DFT results

According to r²SCAN, NiPdCuGa (F-43m, No. 216) has a calculated band gap E_g of 0.00 eV.
At the HSE level, CsYMgCl6 (P312, No. 149) shows a calculated band gap E_g of 6.69 eV.